Simulation summary

Crystal & Space group & System & Functional & Remark & Result \\
\hline
AgCuIn$_{4}$ intermetallic & No. 69 & neutral Ag$_{i}$ defect, 24-atom supercell, referenced to the pure elements & GAM & doubtful: it includes the strain energy of another functional's geometry & ΔE$_{f}$ 1.2 eV \\
HoSI & No. 59 & freestanding sheet, 1L nanosheet & rVV10 & doubtful & calculated E$_{gap}$ 0.0 eV \\
BaNiO2 & Cmcm & (1 0 0) surface plane, 11.3 Å slab & DFT-PBEsol & - & ionisation energy 2.9 eV \\
In2HfO5 & - & (001) film, about 11 Å thick (on the ordered crystal's own axes), with Sc for the outermost In & TASK & - & ionisation energy 5.4 eV \\
AgInBi intermetallic & No. 216 & neutral Ag$_{In}$ defect, 24-atom supercell, referenced to the pure elements & PET-OMat-S (machine-learned potential) & - & ΔE$_{f}$ 0.3 eV \\
Te$_{4}$O$_{9}$ & No. 148 & Nb$_{Te}$ defect (6-fold site), site fraction 1/8 & DFT-PBEsol & doubtful & total magnetic moment per cell 0.206 μ_B; largest on-site spin moment 0.014 μ_B \\
Ga$_{2}$In$_{3}$P$_{4}$As & No. 119 & Zn$_{In}$ defect (next to 2 As and 2 P), site fraction 1/9 & BEEF-vdW & doubtful: it includes the strain energy of another functional's geometry & substitution energy 0.4 eV \\
ilmenite-type ZnSiO$_{3}$ & - & Cd$_{Zn}$ defect, site fraction 1/8 & r2SCAN+D3(BJ)-ATM & - & substitution energy 1.2 eV \\
rhombohedral Ni$_{3}$S$_{2}$ & - & (0001) slab, film thickness 7.0 Å & DFT-r2SCAN & - & density of states N(E) averaged over approximately E$_{F}$ ± 0.2 eV 0.992 states/eV per atom \\
MgPbS2 & C2/m & (100) surface, 22.5 Å film & r2SCAN+rVV10 & doubtful: it includes the strain energy of another functional's geometry & surface energy γ 0.3 J/m2 \\
Y$_{8}$Ag$_{2}$Ga intermetallic & No. 12 & (100) slab, film thickness 8.4 Å & DFT (LDA) & - & workfunction 2.8 eV \\
Sc$_{4}$C$_{2}$SSe & No. 187 & (11$\bar{2}$0) slab, film thickness 3.4 Å & HISS+SOC & - & calculated E$_{gap}$ 2.5 eV \\
tantalum niobium nitride Ta$_{3}$Nb$_{4}$N$_{7}$ & No. 139 & Bi$_{Nb}$ defect (site 1 of 2), 25% Bi substitution & DFT-HSE06 & - & density of states N(E) averaged over approximately E$_{F}$ ± 0.4 eV 0.319 states/eV per atom \\
platinum palladium sulfide Pt$_{4}$PdS$_{8}$ & No. 166 & neutral V$_{S}$ defect (3-fold site), periodic cell with 26 atoms & DFT-r2SCAN & - & density of states N(E) averaged over approximately E$_{F}$ ± 0.4 eV 0.341 states/eV per atom \\
NbNi$_{2}$Al$_{5}$ intermetallic & No. 139 & (100) slab, film thickness 3.9 Å & r2SCAN+rVV10 & - & workfunction 4.5 eV \\
magnesium hafnium titanium oxide MgHfTi$_{2}$O$_{7}$ & No. 5 & - & DD-r2SCANH & - & calculated widest DOS gap near the Fermi level E$_{F}$ 6.711 eV; calculated highest occupied to lowest unoccupied eigenvalue gap 6.711 eV \\
Si$_{2}$C & No. 10 & - & DFT-r2SCAN & - & lattice constant a 4.608 Å; b lattice parameter 3.117 Å; cell parameter along the c axis 10.72 Å; D$_{calc}$ 2.941 g/cm³; mean nearest-neighbour (NN) spacing 1.927 Å; lattice angle β of the conventional cell 90.97 ° \\
yttrium gallium aluminum nitride YGaAl$_{2}$N$_{4}$ & No. 6 & Ge$_{Ga}$ defect, site fraction 1/4 & DFT-PBEsol & - & substitution energy 1.8 eV \\
SnZn$_{2}$SiP$_{4}$ & No. 5 & - & PET-OMAD-S (machine-learned potential) & - & energy of mixing ΔE$_{mix}$ (reference states: ZnSnP$_{2}$ and ZnSiP$_{2}$, both in space group I$\bar{4}$2d) 8.131 meV/atom \\
lithium barium calcium phosphide Li$_{2}$BaCaP$_{2}$ & No. 164 & Rb$_{Ba}$ defect, site fraction 1/4 & DFT-HSE06 & doubtful: it includes the strain energy of another functional's geometry & substitution energy 2.7 eV \\
La2Ru2CGe2 & C2/m & Y substituting for La, 1 in 8 & DFT-PBEsol & - & substitution energy 0.0 eV \\
CdSbP & C2 & - & DFT-HSE06 & - & calculated minimum direct energy gap 1.356 eV \\
Cu3Au-type Ir$_{3}$Nb & - & (311) slab, film thickness 3.5 Å & BLYP & doubtful: it includes the strain energy of another functional's geometry & surface energy γ 2.5 J/m2 \\
Sr$_{2}$Pt$_{3}$Ga$_{4}$Sn intermetallic & No. 115 & Ca$_{Sr}$ defect, site fraction 1/8 & SCAN+rVV10 & - & density of states N(E) averaged over approximately E$_{F}$ ± 0.4 eV 0.440 states/eV per atom \\